RPBE run on nickel [Fm3̄m, No. 225], stretched along [110], otherwise unconstrained (remark: not checked against measurements) finished: engineering strain corresponding to the ideal tensile strength = 8.5 %
r2SCAN on HSE06 geometries run on c-silicon, substitutional C dopant next to H at an interstitial site, charge 0, spin 1/2, about C3v symmetry, nucleus: Si with 4 Si at 2.34 to 2.36 Å, 3.55 Å from the atom with the most spin, mean of 3 alike finished: spin-up minus spin-down electron count in the atom's Voronoi cell = 0.031 electrons
PBEsol + Boltzmann transport run on L12 Al3Zr(111) with one adsorbed F atom per cell, 116 Å² surface cell (remark: the same calculation in r2SCAN missed its lab check on pure metals; a wider cell would probably scatter more) finished: complement of the specularity parameter, 1 - p (0 for specular scattering) = 0.587, (ρ_film − ρ_0)·t/2 for a thick film with two identical surfaces = 10.12 μΩ cm nm, non-specular (diffuse) scattering cross section per defect = 8.5 Å², defect contribution to resistivity times film thickness, relative to the clean surface and normalized to 1 defect/nm² = 1.47 μΩ cm nm
r2SCAN+rVV10 run on one Fe atom on free-standing monolayer h-BN with a four-atom hole (one N and its three neighbours) whose 6 rim atoms are replaced by O (remark: this method missed its lab check) finished: E_b at the lowest-energy site, relative to the free atom (positive = bound) = 0.61 eV, energy of the transition state for crossing the sheet, with the free atom as zero = 0.11 eV, formation energy at the most stable site, referenced to bulk Fe = 4.27 eV, energy change on moving one Fe atom from the bulk to the transition state for crossing the sheet = 5.00 eV, relative energy of the deepest site (zero: adatom on pristine sheet) = -0.22 eV, transition-state energy for passing through the sheet, relative to an adatom on the pristine sheet = 0.51 eV
harmonic transition-state theory on rev-vdW-DF2 run on Si₂H₆* -> SiH₃SiH₂* + H* on IrSi(011) with Si termination, in the b < a < c setting (remark: this method missed its lab check on barriers; an adsorbate has partly split; it probably has a faster way to split) finished: log10(k_rev/s⁻¹) at 300 °C, per site at unit coverages = -6.0
r2SCAN run on amorphous InGaZnO₄, H atom (neighbours Zn at 1.63 Å (which has 3 O), Ga at 1.84 Å (5 O); nearest O at 2.55 and 2.57 Å) at an O vacancy holding two H (charge 0; as two H on metals; the missing O was bonded to 1 In, 1 Ga and 1 Zn; nearest metals Ga at 1.8 Å, Zn at 2.2 Å, In at 2.3 Å, Zn at 2.8 Å and Ga at 3.6 Å) (remark: such values missed their lab check, which had only other elements; a learned potential made the glass; includes a lasting rearrangement of the glass) finished: electric quadrupole coupling constant C_Q of the ²H nucleus = 0.060 MHz, asymmetry parameter of the nuclear quadrupole interaction = 0.42
PBE0-D3(BJ)//ωB97X-D3(BJ) run on gaseous MoCp(CO)3⁺, singlet, cation of: tricarbonyl(cyclopentadienyl)molybdenum finished: ΔE_elec(triplet − singlet) = 0.17 eV
RPBE//rev-vdW-DF2 run on decomposition RhH(PF₃)₂* → Rh(PF₃)₂* + H* over MnP-structured RhSi (011), Si termination, axes b < a < c (remark: this method puts whole depositions too far uphill) finished: surface reaction energy ΔE, each adsorbate in its own cell = 0.12 eV
PBEsol run on LaNi₄Si [Cmmm, No. 65], r2SCAN-optimized geometry with lattice parameters c < a < b finished: G/A (ballistic) across (001) = 0.629 ×10¹⁵ S/m², G/A (ballistic) across (100) = 0.522 ×10¹⁵ S/m², G/A (ballistic) across (010) = 0.703 ×10¹⁵ S/m², G/A (ballistic) across (110) = 0.587 ×10¹⁵ S/m², G/A (ballistic) across (101) = 0.587 ×10¹⁵ S/m², G/A (ballistic) across (011) = 0.668 ×10¹⁵ S/m²
ωB97M-V//ωB97X-D3(BJ) run on gas-phase reaction Hf(CH3O)3Cp + Si(NH2)4 → Hf(CH3O)3(NH2) + Si(NH2)3(cyclo[CHCHCHCHCH]), second reactant: a molecular model of an amino group; surface modeled: silicon nitride (remark: another of the model's groups binds in the highest saddle, which may lie too low) finished: Eckart tunnelling correction κ for the highest-energy TS at 100 °C = 1, Eckart tunnelling correction κ for the highest-energy TS at 200 °C = 1, Eckart tunnelling correction κ for the highest-energy TS at 300 °C = 1, Eckart tunnelling correction κ for the highest-energy TS at 400 °C = 1
PW6B95-D3(BJ)//ωB97X-D3(BJ) run on gas-phase reaction Si(CH3)3(NHSi(CH3)3) + Si(OH)2(OSiH3)2 → Si(CH3)3(OSi(OH)(OSiH3)2) + Si(CH3)3(NH2), second reactant: a molecular model of a geminal silanol; surface modeled: silica (remark: not checked against measurements) finished: ΔH‡(298 K) relative to separated reactants on the singlet surface = 50.9 kJ mol⁻¹
a collision-limit estimate on r2SCAN-D4//PBE0-D3(BJ) run on gas-phase reaction [V(SMe)4]2 → 2 V(SMe)4 (remark: not checked against measurements; a ground state's spin is unsure) finished: log10 of an upper bound on the high-pressure rate constant in s⁻¹ at 200 °C = 10.5, log10 of an upper bound on the high-pressure rate constant in s⁻¹ at 300 °C = 12.0, log10 of an upper bound on the high-pressure rate constant in s⁻¹ at 400 °C = 13.1
LDA on r2SCAN+rVV10 geometries run on unsupported 8-cation-layer (011) slab cleaved from ferroelectric o-ZrO₂ (Pca21), polar axis [001], adsorbed species: OH⁻ (positive face) and H⁺ (negative face), 2 each per 38 Å² (remark: not checked against measurements) finished: energy of the parent bulk crystal relative to the bulk monoclinic (P21/c) phase = 40.1 meV per cation
PBEsol ΔSCF on r2SCAN geometries run on monoclinic HfO2(001) between TaN(001) electrodes, O atom (bonded to 2 Hf at 1.93 to 2.15 Å and 1 Ta at 2.11 Å; 2.0 Å into the monoclinic HfO2(001) from the electrode's outer plane) in a stack (remark: atoms' shifts narrowly missed their lab check; one small model of the interface; the stack has a lower, rebuilt form; the oxide's binding energies are probably too high) finished: oxygen 1s photoelectron binding energy E_b below the Fermi level, calibrated to one experimental reference line = 531.42 eV
PBE0-D3(BJ)//ωB97X-D3(BJ) run on dissociative attachment process e + HfBr₂ → Br + HfBr⁻ in the gas phase (remark: not checked against measurements) finished: thermochemical threshold at 0 K = 3.92 eV
r2SCAN+rVV10//rev-vdW-DF2 run on SiBr₂N(CH₃)₂ adsorbed on the Si-terminated TiSi(210) surface (b < c < a) (remark: the same calculation in rev-vdW-DF2 missed its lab check; some starts fell apart, so it may be short-lived) finished: E_form relative to CH₄, NH₃, SiH₄, HBr and H₂ gases = -1.83 eV
r2SCAN+rVV10//rev-vdW-DF2 run on solid CH8BN (SMILES [BH3-][NH2+]C), molecular solid crystallizing in Pnma with 4 formula units in the primitive cell (remark: the same calculation in rev-vdW-DF2 missed its lab check on differences between like compounds) finished: vibrationless sublimation energy Δ_subE at 0 K = 92.8 kJ mol⁻¹, molar sublimation enthalpy Δ_subH_m(298 K) = 87.3 kJ mol⁻¹
HSE06 run on Σ11 (332)[1-10] symmetric tilt grain boundary in diamond-cubic C (remark: not checked against measurements; the work of separation may be too high; may not be converged) finished: W_sep (work of separation) = 7.45 J/m2
LAK run on purple gold (AuAl₂) (remark: not checked against measurements) finished: combined area of the spin-up and spin-down Fermi surfaces = 30.0 Å⁻², average Fermi velocity = 12.6 ×10⁵ m/s, Fermi-level DOS per atom = 0.290 states/(eV atom)
B2GP-PLYP-D3(BJ)//ωB97X-D3(BJ) run on gas-phase dissociative ionization e⁻ + AsHMe2 → AsHMe + CH3⁺ + 2 e⁻ (remark: not checked against measurements) finished: thermochemical threshold at 0 K = 12.41 eV
r2SCAN+rVV10//rev-vdW-DF2 run on CHCHC(a) → C₂H₂(a) + C(a), NiSi(111), Ni/Si termination (remark: the same calculation in rev-vdW-DF2 missed its lab check; the surface itself rearranges; a much lower path may exist) finished: energy barrier for the surface reaction from the adsorbed initial state = 1.86 eV
TASK run on fluorite-type cobalt disilicide [Fm3̄m, No. 225] (remark: not checked against measurements) finished: ρ₀ × λ, isotropic constant electron mean free path = 9.36 ×10⁻¹⁶ Ω m²
PBE0-D3(BJ) run on gas-phase reaction GaH2F → GaHF + H finished: reactant Ga-H distance to the leaving group = 1.540 angstrom, total Mayer-Wiberg bond order to the leaving ligand = 0.92, relaxed stretching force constant of the bond being broken = 242 N/m, sum of Bader atomic charges over the leaving ligand in the reactant = -0.35 e, electronic bond dissociation energy without fragment relaxation = 334 kJ mol⁻¹
r2SCAN+rVV10 run on zinc- and silicon-codoped wurtzite AlN, with 16.7% and 16.7% of cation sites occupied, respectively, (0001) layer biaxially strained by +2%, one Al₃₂Zn₈Si₈N₄₈ quasirandom cell, no configurational averaging (remark: not checked against measurements) finished: piezoelectrically stiffened longitudinal sound velocity along the c axis = 9.93 km s⁻¹
transition-state theory with Eckart tunneling on PW6B95-D3(BJ)//ωB97X-D3(BJ) run on the gas-phase protolysis WCl5 + HCOOH → W(HCOO)Cl4 + HCl (remark: the same calculation in ωB97M-V missed its lab check on rates; strong spin-orbit coupling is left out) finished: log10 rate constant (cm3 molecule-1 s-1, 100 °C, high-P limit) = -15.2, log10 rate constant (cm3 molecule-1 s-1, 200 °C, high-P limit) = -14.9, log10 rate constant (cm3 molecule-1 s-1, 300 °C, high-P limit) = -14.6, log10 rate constant (cm3 molecule-1 s-1, 400 °C, high-P limit) = -14.4
scalar-relativistic r2SCAN run on He + Ru system (two neutral atoms in free space), μ < 0 if Ru is δ−, lowest-energy electronic solution found finished: dipole moment with the atoms 0.3 Å apart = 0.76 D, dipole moment with the atoms 0.35 Å apart = 0.88 D, dipole moment with the atoms 0.4 Å apart = 0.98 D, dipole moment with the atoms 0.45 Å apart = 1.06 D, dipole moment with the atoms 0.5 Å apart = 1.13 D, dipole moment with the atoms 0.6 Å apart = 1.23 D
r2SCAN run on Ce-doped polar orthorhombic Hf₀.₅Zr₀.₅O₂ (Pca2₁) with Ce on 6.25% of cation sites, film orientation (001), biaxial strain +2%, one Hf₁₅Zr₁₅Ce₂O₆₄ SQS, switching path: uniform, via Pbcm, oxygen through the cation planes (remark: not checked against measurements) finished: switching barrier E_b = 172.3 meV per formula unit, energy offset of the reversed-polarization state from the starting state, without dopant migration = 0.1 meV per formula unit, spontaneous polarisation along c, taken as half the switched charge = 74.0 μC cm⁻²
transition-state theory on r2SCAN+rVV10 run on silanol-terminated SiO₂(101) in the α-cristobalite structure, α_OH = 4.9 OH/nm² (single silanols only), reaction O-H* + AlMe3 → O-AlMe2* + CH4 (first ligand exchange), surface cell area 1.63 nm² (remark: this method missed its lab check on barriers) finished: log10 of the gas-surface reaction rate in s⁻¹ per free site at a reactant gas pressure of 1 Torr and 400 °C = 4.3, log10(k/s⁻¹) from the adsorbed state at 100 °C = 7.8, log10(k/s⁻¹) from the adsorbed state at 200 °C = 8.9, log10(k/s⁻¹) from the adsorbed state at 300 °C = 9.6, log10(k/s⁻¹) from the adsorbed state at 400 °C = 10.2
harmonic transition-state theory on optB88-vdW//rev-vdW-DF2 run on the reaction ScHCp2* + H* → ScCp2* + H2* on Al/Sc-terminated Al3Sc(111) (remark: the same calculation in rev-vdW-DF2 missed its lab check on barriers; only an estimate, as no saddle converged) finished: log10(k_f/s⁻¹) at 200 °C, per site at unit coverages = -0.1, log10(k_f/s⁻¹) at 300 °C, per site at unit coverages = 2.2, log10(k_f/s⁻¹) at 400 °C, per site at unit coverages = 3.8, log10(k_rev/s⁻¹) at 300 °C, per site at unit coverages = 6.6
ωB97X-D3(BJ) run on the gas-phase abstraction Rh(EtCp)(chd) + H → Rh(cyclo[C(CH2CH2)CHCHCHCH])(chd) + H2, chd: 1,3-cyclohexadiene finished: first reactant's reacting C–H bond length = 1.10 angstrom, MBO of the reacting C–H bond in reactant 1 = 0.97, Hirshfeld charge of Rh in the first reactant = 0.33 e, partial charge on the reacting carbon atom of the first reactant (Hirshfeld) = -0.12 e
HSE06 ΔSCF on r2SCAN geometries run on a-GaZnO (Ga:Zn = 1:1), metal atom (of those within 4 Å) whose 1s level changes most at an O vacancy (charge +2) (remark: not checked against measurements; a learned potential made the glass; without the cell's charged background, about 0.2 eV higher per unit of positive charge; some sites include a lasting rearrangement of the glass) finished: ΔE_B(Zn 2p) relative to the Zn average in the defect-free film (mean of 6 sites where the atom is Zn) = 0.51 eV, min. ΔBE(Zn 2p) (6 Zn sites, vs. mean Zn BE of the defect-free film) = 0.09 eV, maximum ΔE_B(Zn 2p) over 6 Zn-occupied sites, referenced to the mean for Zn in the defect-free film = 1.28 eV, average Zn 2p binding energy shift of the 3 Zn atoms coordinated by 3 O, with respect to the Zn average in the defect-free film = 0.87 eV, average Zn 2p binding energy shift of the 3 Zn atoms coordinated by 4 O, with respect to the Zn average in the defect-free film = 0.14 eV
ωB97X-D3(BJ) run on gaseous BiI3, name: bismuth triiodide finished: centre-to-ligand Bi–I distance = 2.733 angstrom, angle subtended at Bi by two I atoms = 98 °